## rhombohedral Sc2SiSe (R-3m, No. 166), +3% uniaxial strain along [11-20]
HSE06 results
DOS within ~0.2 eV of E_F: 0.127 states/eV per atom